We ran r2SCAN+rVV10 on a rhombohedral HfO2 (111) slab model (space group R3, No. 146, 3 cation layers, no substrate) (indexed on a 5.1 × 5.1 × 5.1 Å cell, bare, faces named by its polarization as cut) (remark: not checked against measurements; the film left that phase as it relaxed, and what it became depends on the search) and found that its excess stress per surface in the direction of the 7.13 Å cell edge (positive values tensile) is 5.10 N/m, its excess stress per surface transverse to the 7.13 Å cell edge (positive values tensile) is 5.60 N/m and its magnitude of the excess shear stress per face along the 7.13 Å cell edge is 0.43 N/m.